With DD-r²SCAN, we obtain for a Sc-on-Al substitution (Sc$_{Al}$) in zinc-blende AlAs [F$\bar{4}$3m] (lowest-energy configuration for each charge state) (remark: not checked against measurements) a diagonal component of the isotropic elastic dipole tensor, P$_{11}$ = P$_{22}$ = P$_{33}$ (charge state 0, positive for lattice expansion) of 5.3 eV.
With HSE06, we obtain for a Zn-on-Ga substitution (Zn$_{Ga}$) in zinc-blende GaSb (lowest-energy configuration for each charge state) (remark: not checked against measurements) a diagonal component of the isotropic elastic dipole tensor, P$_{11}$ = P$_{22}$ = P$_{33}$ (charge state -1, E$_{F}$ at VBM, positive for lattice expansion) of -0.7 eV.
With PBEsol, we obtain for Re at a substitutional site (Re$_{Nb}$) in Nb [Im$\bar{3}$m] (remark: a doubtful electronic state; this method missed its lab check) a triply degenerate eigenvalue of the elastic dipole tensor (> 0 for dilatation of the crystal) of -4.4 eV.
Calculations on the Ga interstitial (Ga$_{i}$) in zinc-blende InP (at the lowest point of the migration energy curve) with PBEsol (remark: the same calculation in r2SCAN missed its lab check) yield a diagonal component of the isotropic elastic dipole tensor, P$_{11}$ = P$_{22}$ = P$_{33}$ (charge state +3, E$_{F}$ at VBM, positive for lattice expansion) of 10.9 eV.
Calculations on the Fe interstitial (Fe$_{i}$) in β-Si$_{3}$N$_{4}$ (lowest-energy configuration for each charge state) with DD-r²SCAN (remark: the supercell may bias an open shell's anisotropy; not checked against measurements) yield a diagonal component of the isotropic elastic dipole tensor, P$_{11}$ = P$_{22}$ = P$_{33}$ (charge state +1, E$_{F}$ at VBM, positive for lattice expansion) of 3.1 eV.
Calculations on an Ag-on-Ta substitution (Ag$_{Ta}$) in rock-salt TaC [Fm$\bar{3}$m] with PBEsol (remark: not checked against measurements) yield a triply degenerate eigenvalue of the elastic dipole tensor (> 0 for dilatation of the crystal) of 6.8 eV.
With r²SCAN, we obtain for vanadium (V, which isn't a vacancy) on Si's site in 3C-SiC [F-43m] (in its lowest form at each charge) (remark: not checked against measurements) a diagonal component of the isotropic elastic dipole tensor, P$_{11}$ = P$_{22}$ = P$_{33}$ (charge state -1, E$_{F}$ at VBM, positive for lattice expansion) of 8.4 eV.
With r²SCAN, we obtain for a Pb-on-Zn substitution (Pb$_{Zn}$) in zinc-blende ZnS [F$\bar{4}$3m] (lowest-energy configuration for each charge state) (remark: not checked against measurements) a diagonal component of the isotropic elastic dipole tensor, P$_{11}$ = P$_{22}$ = P$_{33}$ (charge state +2, E$_{F}$ at VBM, positive for lattice expansion) of 11.6 eV.